According to r2SCAN, a (11-20) slab of rhombohedral ordered Ta0.5Nb0.5C (space group R-3m) (t_film = 6.3 Å) has a specific surface energy of 3.32 J/m².
At the MACE-MPA-0+D3(BJ) (machine-learned potential) level, a (110) slab of tetragonal Y2Sc2InN5 (space group I4mm) (t_film = 9.4 Å) shows a specific surface energy of 1.36 J/m².
At the PBE level, a (001) slab of cubic NaO3Br (space group P2_13) (t_film = 13.3 Å) (remark: doubtful: it includes the strain energy of another functional's geometry) shows a specific surface energy of 0.23 J/m².
At the SevenNet-l3i5 (machine-learned potential) level, a (010) slab of orthorhombic OsSe2 (space group Pnnm) (t_film = 11.9 Å) shows a specific surface energy of 0.81 J/m².
At the PBEsol level, the (001) surface of Ag (space group Fm-3m) (12.2 Å film) shows a specific surface energy of 1.10 J/m². Experimentally, Ag (Fm-3m) has a mean surface energy of 1.1 J/m² (solid-vapour, at the melting point).
At the r2SCAN level, a (100) slab of orthorhombic Mn2RuPtP2 (space group Pmn2_1) (t_film = 3.6 Å) (remark: doubtful: it includes the strain energy of another functional's geometry) shows a specific surface energy of 1.52 J/m².
At the LDA level, a (11-20) slab of rhombohedral Zn5SSe2Te2 (space group R3m) (t_film = 8.3 Å) (remark: doubtful: it includes the strain energy of another functional's geometry) shows a specific surface energy of 0.39 J/m².
According to SevenNet-0 (machine-learned potential), a (010) slab of monoclinic TiNbSi4 (space group P2_1/m) (t_film = 7.1 Å) has a specific surface energy of 1.43 J/m².
At the rev-vdW-DF2 level, a (100) slab of tetragonal BaAl2Te4 (space group I422) (t_film = 16.9 Å) (remark: doubtful: it includes the strain energy of another functional's geometry) shows a specific surface energy of 0.31 J/m².
At the PET-OMat-S (machine-learned potential) level, a (010) slab of monoclinic ordered Sb2Se0.5Te2.5 (space group Cm) (t_film = 4.2 Å) shows a specific surface energy of 0.13 J/m².
At the PW91 level, a (100) slab of orthorhombic Ge3Si2C (space group Imm2) (t_film = 7.3 Å) (remark: doubtful: it includes the strain energy of another functional's geometry) shows a specific surface energy of 1.13 J/m².
According to SevenNet-l3i5 (machine-learned potential), the (100) surface of In5PAs4 (space group I-4m2) (8.7 Å film) has a specific surface energy of 0.45 J/m².
According to PBE, a (010) slab of orthorhombic CuZnS2 (space group Pmc2_1) (t_film = 19.5 Å) has a specific surface energy of 0.40 J/m².
At the PET-OMAD-S (machine-learned potential) level, a (100) slab of monoclinic Zr5CN4 (space group C2/m) (t_film = 4.7 Å) shows a specific surface energy of 2.95 J/m².
At the PBE level, a (010) slab of orthorhombic Ca2GaSn (space group Amm2) (t_film = 9.1 Å) (remark: doubtful: it includes the strain energy of another functional's geometry) shows a specific surface energy of 0.82 J/m².
According to LDA, a (001) slab of cubic ReSTe (space group F-43m) (t_film = 10.0 Å) (remark: doubtful: it includes the strain energy of another functional's geometry) has a specific surface energy of 0.83 J/m².
According to PET-OMat-S (machine-learned potential), the (11-20) surface of MoRu (space group P-6m2) (9.6 Å film) has a specific surface energy of 2.56 J/m².
According to PBEsol, a (100) slab of orthorhombic ZrCoH3 (space group Cmcm) (t_film = 3.5 Å) has a specific surface energy of 1.80 J/m².
According to PBE, a (010) slab of monoclinic Bi2Sb2Se3Te3 (space group Cm) (t_film = 6.3 Å) has a specific surface energy of 0.24 J/m².
At the LDA level, a (100) slab of monoclinic YScAlN3 (space group C2/m) (t_film = 9.6 Å) (remark: doubtful: it includes the strain energy of another functional's geometry) shows a specific surface energy of 2.45 J/m².
According to BLYP, the (0001) surface of Cu3Sn (space group P63/mmc) (8.5 Å film) has a specific surface energy of 0.74 J/m².
According to WC, the (001) surface of Pt2Mo-type VNi2 (space group Immm) (15.0 Å film) (remark: doubtful: it includes the strain energy of another functional's geometry) has a specific surface energy of 3.04 J/m².
At the PBE level, a (110) slab of orthorhombic ordered Ba0.5Ca0.5Si2 (space group C222_1) (t_film = 19.5 Å) (remark: doubtful: it includes the strain energy of another functional's geometry) shows a specific surface energy of 0.68 J/m².
At the MACE-MPA-0 (machine-learned potential) level, the (010) surface of FeNiB2 (space group Pmn21) (15.3 Å film) shows a specific surface energy of 2.28 J/m².
At the PBE level, a (110) slab of pyrite-type IrO2 (t_film = 3.4 Å) (remark: doubtful: it includes the strain energy of another functional's geometry) shows a specific surface energy of 1.80 J/m².
According to r2SCAN+rVV10, a (110) slab of 3C-GaP (t_film = 11.7 Å) has a specific surface energy of 1.06 J/m². Measurements on the (110) surface of GaP (F-43m) find a surface energy of 1.5 J/m² (single crystal, (110) face, indentation bend fracture).
At the MACE-MPA-0+D3(BJ) (machine-learned potential) level, the (001) surface of TaAs2 (space group C2/m) (20.2 Å film) shows a specific surface energy of 2.34 J/m².
According to rigid-ion Morse (force field), a (010) slab of orthorhombic SnO2 (space group Pbca) (t_film = 14.5 Å) has a specific surface energy of 2.31 J/m².
At the r2SCAN level, a (111) slab of cubic Ru3Sb (space group Pm-3m) (t_film = 6.8 Å) (remark: doubtful: it includes the strain energy of another functional's geometry) shows a specific surface energy of 1.20 J/m².
According to PBEsol, a (100) slab of monoclinic ordered SnSe0.5Te0.5 (space group C2/m) (t_film = 7.1 Å) has a specific surface energy of 0.41 J/m².
At the r2SCAN level, a (010) slab of marcasite-type RuSb2 (t_film = 6.7 Å) shows a specific surface energy of 1.13 J/m².
According to PBE, a (100) slab of epsilon-AuSn2 (t_film = 3.5 Å) has a specific surface energy of 0.44 J/m².